Simulation summary

PBE0+SOC predicts that Ga1 Lu1 N5 Sc3 [No. 160] has a calculated lowest direct band-gap energy E_dir of 2.978 eV.
DFT-HSE06 predicts that Ag5 Fe4 [No. 139] (with the lattice vectors of Fe4Pt5) has a calculated energy band gap of 0.00 eV.
r2SCAN+SOC predicts that Cu1 Ga2 Pt4 Y1 [No. 123] (with the lattice vectors of YRh4CuGa2) has an electronic DOS in a window of about ±0.2 eV centered on the Fermi energy of 0.518 states/eV per atom.
DFT-HSE06 gives PbSi3CGe3 [Amm2] a calculated energy band gap of 0.00 eV.
PET-OMat-S (machine-learned potential) gives N1 Nb2 Ti1 [No. 129] a lowest optical phonon frequency at Γ (imaginary shown as negative) of 81.39 cm^-1.
DFT-HSE06 gives CaAuInGa [C2/m] an average volume per atom of 21.8 Å³/atom.
r2SCAN+SOC gives Rh3 Ti1 Zr2 [No. 123] an electronic DOS in a window of about ±0.2 eV centered on the Fermi energy of 0.921 states/eV per atom.
EAM (force field) gives Cu4 Pt1 [No. 87] a B0 of 154 GPa.
TM gives Mo3 Rh1 [No. 223] an average volume per atom of 15.2 Å³/atom.
MS0 predicts that Cs2KI3 [P-3m1] has an average volume per atom of 54.6 Å³/atom.
DFT-PBEsol predicts that Nb2 Re3 [No. 12] has an electronic DOS in a window of about ±0.2 eV centered on the Fermi energy of 0.773 states/eV per atom, a modulus of rigidity (Hill average) of 129.8 GPa, a Young's modulus (Voigt–Reuss–Hill average) of 340.3 GPa, a VRH Poisson's ratio of 0.311, a speed of sound (longitudinal, polycrystalline) of 5.464 km/s and an aggregate shear-wave velocity VS of 2.862 km/s.
HISS predicts that Cr1 Ge4 [No. 229] has a calculated energy band gap of 0.00 eV.